DFT results

Q: What does PBEsol ΔSCF on r²SCAN+rVV10 geometries give for a surface Ti atom (bonded to 6 N; 3.6 Å below the surface's top heavy atom; one of 12 alike) of fully oxygen-covered TiN(111), with the O adatoms extending the N sublattice and a third of them carrying H (remark: its lab check passed, but had no case like this; an idealized termination; its calibration, in a metal, may not carry over)?
A: The Ti 2p3/2 core-level binding energy (CLBE, Fermi-level reference, aligned to one measured peak) is 454.66 eV.

Task: estimate the RPBE ΔSCF on r²SCAN+rVV10 geometries result for a surface Ti atom (bonded to 8 Si, and to O of the adsorbate; level with the adsorbate-free surface's top heavy atom; one of 2 alike) beside intact adsorbed CF3COOH on bare C54-TiSi2(001) (coverage 0.64 per nm²) (remark: its lab check passed, but had no case like this; the thin slab distorts; the surface is metastable, as it has a lower form; its calibration, in a metal, may not carry over).
Answer: Ti 2p3/2 core-level binding energy (CLBE, Fermi-level reference, aligned to one measured peak) 453.91 eV